| Compound | System | Method | Remark | Result |
|---|---|---|---|---|
| HI* dissociation into H* and I* on O-covered Ru(0001) (11.8 O atoms nm⁻²) | 1.02 nm² cell | optB88-vdW//rev-vdW-DF2 | the same calculation in rev-vdW-DF2 missed its lab check on clean surfaces' barriers; the saddle is mainly another motion than the bond's breaking | barrier height from the adsorbed reactant to the transition state 0.24 eV; Ea of the reverse step, with the products adsorbed apart as the reference 0.90 eV |
| the reaction Co(CH2CHCH2)(CO)3* → Co(CO)3* + CH2CHCH2* on Si-terminated CoSi2(111) precovered with 6.1 I per nm² | 1.49 nm² cell | r2SCAN+rVV10//rev-vdW-DF2 | the same calculation in rev-vdW-DF2 missed its lab check on clean surfaces' barriers; the barrier may be far too high, as the path may not begin at the reactant's lowest pose; the layer rearranges into a higher form than its reference, and a lower one may exist; the search may have missed a lower arrangement of the layer; a lower path may have been missed | barrier height from the adsorbed reactant to the transition state 1.38 eV; apparent activation barrier, referenced to the gas-phase reactant 0.87 eV |
| reaction Si2Cl6* → 2 SiCl3* on Ni/Si-terminated NiSi(111) precovered with 1.9 dmap per nm² | 1.54 nm² cell, dmap: 1-dimethylamino-2-propoxide | r2SCAN+rVV10//rev-vdW-DF2 | the same calculation in rev-vdW-DF2 missed its lab check on clean surfaces' barriers; the layer has a lower arrangement that the search missed; only an estimate, as no saddle converged | barrier height from the adsorbed reactant to the transition state 1.73 eV; apparent activation barrier, referenced to the gas-phase reactant 1.15 eV |
| the reaction Co(CH2CHCH2)(CO)3* → Co(CO)3* + CH2CHCH2* on Co/Si-terminated CoSi(100) precovered with 2.6 N(CH3)2 per nm² | 1.56 nm² cell | r2SCAN+rVV10//rev-vdW-DF2 | the same calculation in rev-vdW-DF2 missed its lab check on clean surfaces' barriers; an adsorbed state may be short-lived; the path may rise further; only an estimate, as no saddle converged; the slab's lower magnetic state isn't used; further bonds break past the saddle | barrier height from the adsorbed reactant to the transition state 0.66 eV |
| the reaction H2* → 2 H* on Si-terminated MnP-type RhSi(011) (axes b < a < c) precovered with 15.2 H per nm² | 1.58 nm² cell | RPBE//rev-vdW-DF2 | - | barrier height from the adsorbed reactant to the transition state 0.42 eV; Ea of the reverse step, with the products adsorbed apart as the reference 0.13 eV; coverage-induced shift of the transition-state energy from its clean-surface value, both relative to the gas phase 0.04 eV |
| reaction Hf(CH3O)(MeCp)2(CH3)* → Hf(cyclo[C(CH2)CHCHCHCH])(CH3O)(MeCp)(CH3)* + H* on Hf/N-terminated HfN(100) | - | optB88-vdW//rev-vdW-DF2 | the same calculation in rev-vdW-DF2 missed its lab check | barrier height from the adsorbed reactant to the transition state 1.13 eV; apparent activation barrier, referenced to the gas-phase reactant -1.39 eV |
| MoO2Cl2* dissociation to MoOCl2* + O* on CH3/Mo(110) with 3.6 CH3 species/nm² | 1.12 nm² cell | optB88-vdW//rev-vdW-DF2 | the same calculation in rev-vdW-DF2 missed its lab check on clean surfaces' barriers | barrier height from the adsorbed reactant to the transition state 0.14 eV |
| elementary step SiF3N(CH3)2* → N(CH3)2* + SiF3* over silicon-terminated ZrSi2(021) indexed with c < a < b | - | r2SCAN+rVV10//rev-vdW-DF2 | the same calculation in rev-vdW-DF2 missed its lab check; DFT didn't follow the whole path | barrier height from the adsorbed reactant to the transition state 0.42 eV; apparent activation barrier, referenced to the gas-phase reactant -0.11 eV |
| reaction AlH(N(CH3)2)2* → Al(N(CH3)2)2* + H* on Al/Cu-terminated θ-CuAl2(101) | - | RPBE//rev-vdW-DF2 | - | barrier height from the adsorbed reactant to the transition state 0.33 eV; apparent activation barrier, referenced to the gas-phase reactant -0.53 eV |
| the reaction Rh(hfac)(CO)2* → Rh(CF3C(O)CC(CF3)O)(CO)2* + H* on Rh(111) precovered with 23.5 B per nm² | 1.57 nm² cell, hfac: hexafluoroacetylacetonate | optB88-vdW//rev-vdW-DF2 | the same calculation in rev-vdW-DF2 missed its lab check on clean surfaces' barriers; the surface itself rearranges; the layer has a lower arrangement that the search missed; the barrier may be too high, as the path starts above the reactants' lowest state; the layer rearranges into a higher form than its reference, and a lower one may exist; the search may have missed a lower arrangement of the layer; only an estimate, as no saddle converged | barrier height from the adsorbed reactant to the transition state 2.02 eV |
| reaction AlH3(N(CH3)3)* → AlH3* + N(CH3)3* on Al/Ni-terminated NiAl(110) precovered with 2.1 PF3 per nm² | 0.94 nm² cell | optB88-vdW//rev-vdW-DF2 | the same calculation in rev-vdW-DF2 missed its lab check on clean surfaces' barriers; only an estimate, as no saddle converged | barrier height from the adsorbed reactant to the transition state 0.89 eV; apparent activation barrier, referenced to the gas-phase reactant -1.19 eV |
| dissociation of adsorbed Al(CH3)2 into adsorbed Al(CH3) and CH3 on mixed Al/Rh-terminated RhAl(110) precovered with 9.9 aluminum atoms per nm² | 1.01 nm² cell | optB88-vdW//rev-vdW-DF2 | the same calculation in rev-vdW-DF2 missed its lab check on clean surfaces' barriers; the saddle is mainly another motion than the bond's breaking | barrier height from the adsorbed reactant to the transition state 0.02 eV; Ea of the reverse step, with the products adsorbed apart as the reference 1.03 eV; coverage-induced shift of the transition-state energy from its clean-surface value, both relative to the gas phase 0.21 eV |
| elementary step Al(CH3)3* → Al(CH3)2* + CH3* on Al3Sc(111) (Al/Sc termination) precovered with 3.0 Cp per nm² | 2.03 nm² cell | rev-vdW-DF2 | this method missed its lab check on clean surfaces' barriers; the surface itself rearranges; may include a further rebuilding of the surface | barrier height from the adsorbed reactant to the transition state 0.68 eV; Ea of the reverse step, with the products adsorbed apart as the reference 1.11 eV; apparent activation barrier, referenced to the gas-phase reactant 0.13 eV |
| reaction AlH2(acac)* → AlH(acac)* + H* on Al/Cu-terminated η2-CuAl(001) (axes b < c < a) | acac: acetylacetonate | optB88-vdW//rev-vdW-DF2 | the same calculation in rev-vdW-DF2 missed its lab check | barrier height from the adsorbed reactant to the transition state 0.59 eV; apparent activation barrier, referenced to the gas-phase reactant -2.31 eV |
| the reaction Al(CH3)2Cl* → Al(CH3)Cl* + CH3* on Al-terminated γ-TiAl(110) precovered with 7.3 Br per nm² | 1.37 nm² cell | optB88-vdW//rev-vdW-DF2 | the same calculation in rev-vdW-DF2 missed its lab check on clean surfaces' barriers; the surface itself rearranges; the layer has a lower arrangement that the search missed; the barrier may be too high, as the path starts above the reactants' lowest state; may include a further rebuilding of the surface | barrier height from the adsorbed reactant to the transition state 0.98 eV |
| decomposition of surface-bound Si3H8 to surface-bound SiH3SiH2SiH2 and H on Si-terminated IrSi(011) (b < a < c) bearing an Si precoverage of 7.6 per nm² | 1.57 nm² cell | RPBE//rev-vdW-DF2 | the reactant is unbound in this method, so this means little | barrier height from the adsorbed reactant to the transition state 0.41 eV |
| hydrogen loss from adsorbed SiHI2 (SiHI2* → SiI2* + H*) on the Mo/Si-terminated (110) slab of tetragonal MoSi2 | - | optB88-vdW//rev-vdW-DF2 | the same calculation in rev-vdW-DF2 missed its lab check | barrier height from the adsorbed reactant to the transition state 0.92 eV |
| reaction Co(Me-amd)2* → Co(Me-amd)* + Me-amd* on Co(0001) | Me-amd: N,N'-dimethylacetamidinate | r2SCAN+rVV10//rev-vdW-DF2 | the same calculation in rev-vdW-DF2 missed its lab check; its magnetic state may differ from rev-vdW-DF2's; may be bound too weakly, as this method favours another spin | barrier height from the adsorbed reactant to the transition state 0.67 eV; apparent activation barrier, referenced to the gas-phase reactant -2.89 eV |
| the reaction Si2Cl6* → SiCl2SiCl3* + Cl* on Si-terminated C54-TiSi2(111) precovered with 5.1 I per nm² | 1.36 nm² cell | RPBE//rev-vdW-DF2 | the layer rearranges into a higher form than its reference, and a lower one may exist; only an estimate, as no saddle converged; the reactant is unbound in this method, so this means little | barrier height from the adsorbed reactant to the transition state 3.57 eV |
| reaction HMe-amd* → Me-amd* + H* on Al-terminated Ni2Al3(10-11) | HMe-amd: N,N'-dimethylacetamidine, Me-amd: N,N'-dimethylacetamidinate | RPBE//rev-vdW-DF2 | - | barrier height from the adsorbed reactant to the transition state 0.87 eV; apparent activation barrier, referenced to the gas-phase reactant -0.40 eV |
| reaction cod* → cyclo[CH2CH2CHCHCH2CHCHCH]* + H* on Ir(100) | cod: 1,5-cyclooctadiene | optB88-vdW//rev-vdW-DF2 | the same calculation in rev-vdW-DF2 missed its lab check | barrier height from the adsorbed reactant to the transition state 0.40 eV; apparent activation barrier, referenced to the gas-phase reactant -2.32 eV |
| reaction Ta(HN(CH3)2)(N(CH3)2)3N* → Ta(N(CH3)2)3N* + HN(CH3)2* on N-terminated ε-TaN(10-11) | - | optB88-vdW//rev-vdW-DF2 | the same calculation in rev-vdW-DF2 missed its lab check | barrier height from the adsorbed reactant to the transition state 0.20 eV |
| decomposition of chemisorbed or physisorbed SiHF3 to surface-bound SiHF2 and F on Si/Ti-terminated Ti5Si3(0001) | - | r2SCAN+rVV10//rev-vdW-DF2 | the same calculation in rev-vdW-DF2 missed its lab check; run without spin, with rev-vdW-DF2's change with spin added; the program warned about an electronic state; the barrier may be too low, as DFT didn't follow the whole path; it probably has a faster way to split | barrier height from the adsorbed reactant to the transition state 0.31 eV; apparent activation barrier, referenced to the gas-phase reactant -1.79 eV |
| dissociation of adsorbed cyclo[CH(SiH)CHCHCHCH] into adsorbed Cp and SiH on the Si-terminated HfSi(210) surface (lattice parameters b < c < a) | - | r2SCAN+rVV10//rev-vdW-DF2 | the same calculation in rev-vdW-DF2 missed its lab check | barrier height from the adsorbed reactant to the transition state 0.70 eV |